## fluorinated m-ZrO2(-111) with 18.0 F/nm², reaction ZrBr3* + F* + SiBr4(g) → ZrBr4* + SiFBr3(g) at a top Zr atom (originally bonded to already come out onto the surface, 6.4 Å from its site, and has 6 F), rebuilt surface, 1.33 nm² simulation cell
HSE06-D3(BJ)//r2SCAN+rVV10 results
remark: not checked against measurements; a state may be metastable; includes a rearrangement of the surface; the surface has many rebuilt forms, and lower ones may exist; the surface is metastable, as it has a lower form
reaction energy of ligand uptake: -0.23 eV

## trimolybdenum silicide (Pm-3n, No. 223), randomly distributed Mo vacancies, Mo-site fraction 8%, overall site fraction 6.2/100
DFT (PBEsol) results
electronic density of states at the Fermi energy, N(EF): 0.55 states/(eV atom)

## monoclinic P21/c HfO2 with 6.25% cation-site Nd doping and 1.56% of O sites vacant for charge compensation, zero stress, one Hf30Nd2O63 special quasirandom structure (SQS)
r2SCAN+rVV10 results
remark: not checked against measurements
tr(ε∞)/3: 4.56

## Hf0.5Zr0.5O2:Ge (Pca2₁, Ge on 6.25% of cation sites), (111) epitaxial film, biaxial strain of 0%, alloy modelled by one Hf15Zr15Ge2O64 SQS, spatially uniform switching by oxygen transit through the metal planes, via Pbcm
DFT (PBEsol) results
remark: the same calculation in r2SCAN+rVV10 missed its lab check; real films switch at far lower fields
Ec,int from the path's maximum slope, forward direction: 17.4 MV/cm
theoretical intrinsic coercivity from the steepest slope of the polarization-reversal path, backward: 18.5 MV/cm

## low-cristobalite SiO2(101) with 4.9 single silanol groups per square nanometre, reaction O-H* + SiMe3Cl → O-SiMe2Cl* + CH4 (first ligand exchange), 1.63 nm² simulation cell
HSE06-D3(BJ)//r2SCAN+rVV10 results
remark: not checked against measurements; other bonds change too
E(separated products) − E(separated reactants): -1.54 eV
reaction energy to the adsorbed product state, referenced to the separated reactants, before desorption: -1.67 eV
product desorption energy: 0.13 eV

## the reaction Ir(acac)3* → Ir(CH3C(O)CHC(CH2)O)(acac)2* + H* on Al/Ir-terminated IrAl(110), acac: acetylacetonate
r2SCAN+rVV10//rev-vdW-DF2 results
remark: this method puts whole depositions too far uphill
reaction energy with each species adsorbed separately: -2.14 eV

## surface reaction CH2CHO(ads) + O(ads) → CH2CO(ads) + OH(ads) on Mo(110)
harmonic transition-state theory on rev-vdW-DF2 results
remark: this method missed its lab check on barriers
base-10 logarithm of the per-site forward rate constant in s⁻¹ at 200 °C and unit coverages: -2.9
base-10 logarithm of the per-site forward rate constant in s⁻¹ at 300 °C and unit coverages: -0.1
base-10 logarithm of the per-site forward rate constant in s⁻¹ at 400 °C and unit coverages: 1.9
log10 of the backward rate constant in site⁻¹ s⁻¹ at 300 °C and unit coverages: 7.0

## a-In–Ga–Zn–O with cation ratio In:Ga:Zn = 2:2:1, O atom (bonded to 1 In, 1 Ga and 1 Zn; 3.71 Å from the defect) at interstitial H (charge -1; as H on metal; nearest metals Zn at 1.6 Å, In at 2.1 Å, Ga at 2.7 Å, In at 2.8 Å and In at 3.3 Å)
r2SCAN meta-GGA results
remark: not checked against measurements; a learned potential made the glass; usually not the lowest form at this charge; includes a lasting rearrangement of the glass; without the cell's charged background, about 0.2 eV higher per unit of positive charge; with the core hole its sign may differ
initial-state O 1s core-level shift (CLS) from the mean O binding energy in the defect-free film: -0.25 eV
change in the atom's initial-state O 1s binding energy on introducing the defect: 0.10 eV

## the aqueous cleavage of the Ti-N bond of Ti(OH)3-NH2 (a cluster model of the oxidised surface of a nitride of Ti) by H2O2 (keeping its O-O bond), 3 further explicit waters, etchant at 1 mol/L, a path on which the metal first binds the new group
LC-ωPBE-D3(BJ)/SMD//B3LYP-D4 results
remark: this method missed its lab check; the metal has fewer neighbors than in many solids, so may react far more easily than its film; the metal may hold too few waters; ωB97M-V's barriers on metals are below measured ones
overall free-energy barrier ΔG‡ (25 °C, largest climb from the reactants or any earlier minimum): 53.2 kJ mol⁻¹
decadic logarithm of the Eyring–Polanyi rate per bond in s⁻¹ at 25 °C with etchant at 1 mol dm⁻³: 3.5

## InGaZnO4 (amorphous), O atom (bonded to 1 In and 2 Ga; 3.39 Å from the defect) at interstitial H (charge -1; as a hydroxyl; nearest metals Ga at 2.2 Å, Ga at 2.5 Å, Ga at 2.7 Å, Zn at 2.8 Å and In at 3.0 Å)
r2SCAN meta-GGA results
remark: such values missed their lab check; a learned potential made the glass; metals trap two of the electrons, and in HSE06 such forms are almost never as stable as charge +1; includes a lasting rearrangement of the glass
electric quadrupole coupling constant C_Q of the O-17 nucleus: 4.97 MHz
electric-field-gradient (EFG) asymmetry η: 0.33

## amorphous Al2O3 surface with an OH density of 7.2 nm⁻², MoO2Cl2 adsorbed on a full inhibitor layer of (dimethylamino)trimethylsilane (bound by SiMe3(NMe2) + H* → SiC3H9* + C2H7N; 2.7 per nm²), less one molecule per cell,, 1.11 nm² periodic slab model
r2SCAN+rVV10 results
remark: not checked against measurements; one patch of a glass that a learned potential made; the slab has a lower form
molecular adsorption energy (negative if bound): -1.44 eV

## gaseous InH(OH)2, name: hydridodihydroxoindium
r2SCAN-D4//ωB97X-D3(BJ) results
remark: not checked against measurements
VIE: 10.23 eV
adiabatic ionization potential with rearrangement of the cation: 7.36 eV
EA_adiab: 0.95 eV
VDE (anion): 1.83 eV

## polar orthorhombic (Pca21) Hf0.5Zr0.5O2 with Gd on 6.25% of the cation sites and compensating vacancies on 1.56% of the O sites, (111) film at -1% biaxial strain, one quasi-random Hf15Zr15Gd2O63 cell, uniform polarization reversal with oxygen crossing the cation planes, through Pbcm
HSE06 on r2SCAN+rVV10 geometries results
remark: 4f levels left out
calculated Eg (at the transition state): 4.9 eV

## clean Rh(111) surface, surface Rh atom (bonded to 9 Rh, and to 2 C of the adsorbate; 0.2 Å above the adsorbate-free surface's top heavy atom; one of 2 alike) beside the adsorbed product of the step RuCp2 → Ru(C5H5)* + C5H5*, coverage = 1.01/nm2
r2SCAN ΔSCF on r2SCAN+rVV10 geometries results
remark: its lab check passed, but had no case like this; the product may have lower forms
Rh 3d5/2 core-level binding energy (CLBE, Fermi-level reference, aligned to one measured peak): 307.21 eV
Rh 3d5/2 CLS relative to the substrate component: -0.01 eV
Rh 3d5/2 XPS shift due to initial-state effects, measured from the substrate's own peak: -0.25 eV
final-state contribution to the Rh 3d5/2 core-level shift relative to the substrate peak: 0.24 eV

## clean Ru(0001) surface, reaction Hf(NMe2)4 → Hf(NMe2)3* + NMe2* (Hf(NMe2)4 = tetrakis(dimethylamido)hafnium) at a full inhibitor layer of C6H6 (bound by C6H6 → C6H6*; 2.5 per nm²), less one molecule per cell,, 1.57 nm² supercell, gas pressure 10 Pa
transition-state theory on optB88-vdW//r2SCAN+rVV10 results
remark: not checked against measurements; the inhibitors move aside, over an unknown barrier; the product can fall back, so it assumes a further step that takes 1 s; with estimated vibrations
common logarithm of the net per-site reaction rate in s⁻¹ at 150 °C, competition from other reactions ignored: -7.0
common logarithm of the net per-site reaction rate in s⁻¹ at 250 °C, competition from other reactions ignored: -9.5
common logarithm of the net per-site reaction rate in s⁻¹ at 350 °C, competition from other reactions ignored: -11.1

## the gas-phase ion-pair formation e⁻ + MoMeCl5 → MoCl5⁻ + CH3⁺ + e⁻
B2GP-PLYP-D3(BJ)//ωB97X-D3(BJ) results
remark: not checked against measurements
reaction threshold energy from thermochemistry at 0 K: 6.40 eV

## anatase-phase TiO2 with 1 In substituted for Ti and 1 H inserted interstitially in a cell of 8 formula units, configuration: lowest energy found, stress: zero, space group: Cm, axes: ideal anatase with a ≤ b
PBEsol on r2SCAN+rVV10 geometries results
remark: this method missed its lab check
high-frequency dielectric constant along a: 6.55
high-frequency relative permittivity ε∞ in the b direction: 5.90
optical permittivity ε∞ along c: 5.82

## wurtzite Al0.67Sc0.33N alloyed with B at 16.7% of the cation sites, (0001)-oriented film at -1% biaxial strain, single Al24Sc16B8N48 special quasirandom structure, lowest unconstrained polarization-switching path found for 48 formula units
r2SCAN+rVV10 results
volume per cation at the transition state: 21.70 Å^3
(c/a)_TS: 1.550
calculated Eg (at the transition state): 2.5 eV

## substitutional rhodium on an tantalum site in a-Ir45Ta55, avg. over sites
RPBE on r2SCAN geometries results
remark: not checked against measurements; a learned potential made the glass; only 2 sites gave a value; sites were chosen for an easy hop of the host's atom
energy gained on bringing a Ta vacancy from far away to a neighbouring site: -0.66 eV
jump barrier into an adjacent tantalum vacancy: 0.47 eV

## silicon, Zn interstitial, charge +1, spin 1/2, about Td symmetry, nucleus: Si with 4 Si at 2.35 to 2.36 Å, 9.73 Å from the atom with the most spin, mean of 12 alike
r2SCAN on HSE06 geometries results
remark: probably depends on the cell's size; the isotropic part lacks core polarization
isotropic ²⁹Si hyperfine parameter A_iso: -3.00 MHz
²⁹Si anisotropic HFCC A_aniso (A∥ = A_iso + 2A_aniso): -0.32 MHz

## wurtzite-type AlN with zinc substituted on 25% and germanium on 25% of the cation sites, zero stress, one Al24Zn12Ge12N48 special quasirandom structure (SQS)
DFT (PBEsol) results
c-axis longitudinal acoustic velocity with piezoelectric stiffening: 8.83 km/s

## the reaction SiI3CH2CHCH2* → SiI2CH2CHCH2* + I* on Si-terminated MnP-type RhSi(011) (axes b < a < c)
optB88-vdW//rev-vdW-DF2 results
remark: not checked against measurements
reaction energy with each species adsorbed separately: -1.46 eV

## ordered In0.125Al0.875N (Cm, No. 8), P incorporated on the N sublattice, ordered compound, not a random alloy, Wyckoff site 2a, 4 × Al at d_avg = 1.94 Å
DD-RSH-CAM results
remark: this charge state isn't settled
distance between P and its nearest neighbor Al in the 0 charge state: 2.24 Å
distance of the P atom from the lattice site, charge 0: 0.07 Å

## TS of the protolysis Pt(CH2CHCH2)2(g) + CH3OH(g) → Pt(CH2CHCH2)(CH3O)(g) + CH3CHCH2(g), reaction path with 2S+1 = 1
ωB97X-D3(BJ) results
length of the forming H–C bond: 1.34 Å
Mayer bond order of the forming H-C bond: 0.57